Simulation summary

| compound | space group | theory | density of electronic states g(E) within roughly 0.2 eV on either side of the Fermi level [states/eV per atom] |
|---|---|---|---|
| RuNiCuAl3 | Amm2 | DFT (LDA) | 0.397 |
| Ru$_{2}$Pt | P6$_{3}$/mmc | DFT-r2SCAN | 1.109 |